{"formula": "D03 Ta₃W", "sg": "Fm3̄m, #225", "case": "Heᵢ center", "xc": "r2SCAN meta-GGA", "binding energy of a single interstitial He atom [eV]": -3.89, "relaxation volume of one He interstitial [Å^3]": 5.6, "Δμ_tot of the cell upon incorporation of a single He atom [μB]": 0.00}
{"formula": "Sr2Nb8O11", "sg": "I4/mmm", "case": "interstitial He", "xc": "r2SCAN meta-GGA", "binding energy of a single interstitial He atom [eV]": -1.27, "relaxation volume of one He interstitial [Å^3]": 4.3, "Δμ_tot of the cell upon incorporation of a single He atom [μB]": 0.00}
{"formula": "C1 Ga1 Hf3", "sg": "Cmcm, #63", "case": "Heᵢ center", "xc": "r2SCAN meta-GGA", "binding energy of a single interstitial He atom [eV]": -2.69, "relaxation volume of one He interstitial [Å^3]": 4.6, "Δμ_tot of the cell upon incorporation of a single He atom [μB]": 0.00}
{"formula": "O1 Ru1 Zr3", "sg": "Cmcm, #63", "case": "Heᵢ center", "xc": "r2SCAN meta-GGA", "binding energy of a single interstitial He atom [eV]": -2.71, "relaxation volume of one He interstitial [Å^3]": 5.5, "Δμ_tot of the cell upon incorporation of a single He atom [μB]": 0.00}
{"formula": "C1 Ga1 Ta3", "sg": "Cmcm, #63", "case": "Heᵢ center", "xc": "r2SCAN meta-GGA", "binding energy of a single interstitial He atom [eV]": -4.34, "relaxation volume of one He interstitial [Å^3]": 4.3, "Δμ_tot of the cell upon incorporation of a single He atom [μB]": 0.00}
{"formula": "Al2 O4 Sr1", "sg": "P2₁, #4", "case": "Heᵢ center", "xc": "r2SCAN meta-GGA", "binding energy of a single interstitial He atom [eV]": -0.32, "relaxation volume of one He interstitial [Å^3]": 2.6, "Δμ_tot of the cell upon incorporation of a single He atom [μB]": 0.00}
{"formula": "L21 Ni₂TaAl", "case": "Heᵢ center", "xc": "r2SCAN meta-GGA", "binding energy of a single interstitial He atom [eV]": -4.81, "relaxation volume of one He interstitial [Å^3]": 8.2, "Δμ_tot of the cell upon incorporation of a single He atom [μB]": 0.00}
{"formula": "Hf3 S1", "sg": "Cmcm, #63", "case": "Heᵢ center", "xc": "r2SCAN meta-GGA", "remark": "in a cell of 24 atoms", "binding energy of a single interstitial He atom [eV]": -2.75, "relaxation volume of one He interstitial [Å^3]": 13.7}
{"formula": "Ag5 Mg2 Sn1", "sg": "Pbam, #55", "case": "Heᵢ center", "xc": "r2SCAN meta-GGA", "binding energy of a single interstitial He atom [eV]": -2.38, "relaxation volume of one He interstitial [Å^3]": 14.0, "Δμ_tot of the cell upon incorporation of a single He atom [μB]": 0.00}
{"formula": "ordered TiGe₀.₂₅Si₀.₇₅", "sg": "P2₁/m, #11", "case": "Heᵢ center", "xc": "r2SCAN meta-GGA", "binding energy of a single interstitial He atom [eV]": -3.79, "relaxation volume of one He interstitial [Å^3]": 7.3, "Δμ_tot of the cell upon incorporation of a single He atom [μB]": 0.00}
{"formula": "Al4 C4 Zr1", "sg": "P3̄m1, #164", "case": "Heᵢ center", "xc": "r2SCAN meta-GGA", "remark": "in a cell of 54 atoms", "binding energy of a single interstitial He atom [eV]": -1.82, "relaxation volume of one He interstitial [Å^3]": 3.1}
{"formula": "B3 Co10 Fe1", "sg": "Fm3̄m, #225", "case": "Heᵢ center", "xc": "r2SCAN meta-GGA", "binding energy of a single interstitial He atom [eV]": -1.93, "relaxation volume of one He interstitial [Å^3]": 3.2, "Δμ_tot of the cell upon incorporation of a single He atom [μB]": -0.43}